crystal & symmetry & system & method & WF [eV] \\
\hline
(10-10) PtRu$_{4}$ surface & P6$_{3}$/mmc, #194 & 9.4 Å thick layer & DFT (r2SCAN) & 4.96 \\